Calculated properties

r2SCAN predicts that antiperovskite AlLa3N (Pm-3m, No. 221) has an atomic volume of 26.5 A^3/atom.
r2SCAN gives monoclinic magnesium niobium oxide (Mg2Nb2O7) (C2/m, No. 12) an electron polaron level below the CBM of 2.00 eV, an energy gain on self-trapping of an excess electron of 0.75 eV and a self-trapping energy of a metal- or metalloid-centered electron polaron of 0.75 eV.
RPBE gives the (012) facet of orthorhombic Pd4GeSb (Pnma, No. 62) a surface energy of 0.74 J/m^2.
r2SCAN gives tetragonal magnesium zinc selenide (MgZnSe2) (I-42d, No. 122) a total magnetic moment per atom of 0.00 Bohr magnetons per atom.